## AlSb [F-43m], (110) surface, 13.1 Å film
r2SCAN meta-GGA results
ionization energy: 5.08 eV
experiment: ionisation energy 5.22 eV (single crystal, (110) face, 2e+17 carriers per cm³, 300 K, p-type, photoemission threshold)

## Sr-122(101) surface [I4/mmm, no. 139], 3.8 Å slab
DFT (PBEsol) results
remark: doubtful: it includes the strain energy of another functional's geometry
surface energy γ: 1.31 J m⁻²